With HSE06, we obtain for a-ZrO₂/a-Al₂O₃ interface with a nearby oxygen vacancy (4.1 Å from interface 1 in a-Al₂O₃, coordinated by 3 Al) (remark: one site in one model; this method missed its lab check) an isotropic Al-27 hyperfine coupling constant of the atom with the largest spin density, charge state +1 of 376.5 MHz. With HSE06, we obtain for a Si dangling bond (backed by three Si, a model of the Pb1 centre) with Al in place of the Si near the interface of interface between Si₄O₅N₂ and Si(001) (at a depth of 1.1 Å in the Si from interface 2) (remark: one site in one model; this method missed its lab check) an isotropic Al-27 hyperfine coupling constant of the atom with the largest spin density, charge state +1 of 748.8 MHz. With HSE06, we obtain for an O vacancy with added H near the interface of amorphous Al2O3 on amorphous SiO2 (2.6 Å into the amorphous Al2O3 from interface 1) (remark: one site in one model; the passivant doesn't stay bonded at the defect; this method missed its lab check) an isotropic Al-27 hyperfine coupling constant of the atom with the largest spin density, charge state +2 of 1020.7 MHz. With HSE06, we obtain for V_O + H near the Al₂O₃/GaN(0001) interface (interface 1 between GaN (Ga face, (0001)) and amorphous Al₂O₃, 4.8 Å into the Al₂O₃) (remark: one site in one model; this method missed its lab check) an isotropic Al-27 hyperfine coupling constant of the atom with the largest spin density, charge state 0 of 923.3 MHz. Calculations on oxygen-vacancy–hydrogen complex near the interface of an amorphous HfO₂ film on amorphous Al₂O₃ (5.0 Å into the a-Al₂O₃ from interface 1) with HSE06 (remark: one site in one model; the passivant doesn't stay bonded at the defect; this method missed its lab check) yield an isotropic Al-27 hyperfine coupling constant of the atom with the largest spin density, charge state +2 of 321.0 MHz.